First-principles data

According to HSE06, LiLaO$_2$ [P4/nmm] (in the unit cell of LiYO$_2$) has a computed minimum vertical band gap of 2.314 eV.